| Crystal | Space group | Case | Method | Result |
|---|---|---|---|---|
| molybdenum | Im-3m | Os substituting for Mo at the unstable stacking fault for 1/2[1-11] slip on (110) | r2SCAN | QTAIM charge of Os in the site adjacent to the fault plane -1.17 e; distance between osmium and its closest atom, for Os on the site nearest the fault plane 2.644 Å; Q_Bader(Os), far from the fault -1.23 e; dNN(Os) far from the fault 2.738 Å; relaxation volume Ω_rel in the bulk-like region distant from the fault -1.5 Å^3 |
| aluminum | Fm-3m | osmium replacing aluminum at the intrinsic stacking fault on the (111) plane | r2SCAN (VASP) | QTAIM charge of Os in the site adjacent to the fault plane -4.6 e; d_min(Os–Al) at the site closest to the fault plane 2.722 Å; Os off-site displacement (site nearest the fault plane) 0.02 Å; Q_Bader(Os), far from the fault -4.8 e; smallest osmium–aluminum separation well away from the fault 2.741 Å; distance of the Os atom from its ideal site in the bulk-like region far from the fault 0.00 Å |